DFT results

SiC (carborundum) (space group Amm2) (+1% biaxial strain in the (001) plane) was studied in PET-OMAD-S (machine-learned potential), where its elastic strain energy equals 2.356 meV atom⁻¹ and its ⟨σ_∥⟩ (tension positive) equals 3.466 GPa.
AsBrSn2 (space group Pmn21) was studied in rev-vdW-DF2 (remark: doubtful: the gap is so narrow that the bands may be inverted), where its harmonic mean of the directional hole effective masses equals 0.284 m0.
Within r2SCAN+rVV10, HfPtS4 (space group P2/m) (+3% biaxial strain in the (100) plane) is found to have a calculated bandgap energy of 0.8 eV.
A nanosheet of Pb2SSe (+2% uniaxial strain along a shortest lattice vector) was studied in PBEsol, where its elastic strain energy equals 1.998 meV atom⁻¹ and its in-plane uniaxial stress (+ tensile, − compressive) equals 0.716 N/m.